Calculated properties

- NiPt2O6 (P-31m): r2SCAN+U absolute value of eQV_zz/h at the oxygen nucleus 6.26 MHz, maximum oxygen nuclear quadrupole resonance (NQR) frequency 1.85 MHz
- Au1 Ge1 Mg4 (P4/mmm, #123): r2SCAN absolute value of eQV_zz/h at the germanium nucleus 11.9 MHz, maximum germanium nuclear quadrupole resonance (NQR) frequency 1.98 MHz
- NiSc2B4O10 (P21/c): r2SCAN+U absolute value of eQV_zz/h at the scandium nucleus 18.5 MHz, maximum scandium nuclear quadrupole resonance (NQR) frequency 3.84 MHz
- Cu1 Ni2 Ti1 (Pmmn, #59): r2SCAN absolute value of eQV_zz/h at the nickel nucleus 2.91 MHz, maximum nickel nuclear quadrupole resonance (NQR) frequency 1.49 MHz, principal component of the electric field gradient at the copper site 4.32 ×10²¹ V/m², EFG asymmetry (Cu) 0.13, absolute value of eQV_zz/h at the copper nucleus 23.0 MHz, maximum copper nuclear quadrupole resonance (NQR) frequency 11.5 MHz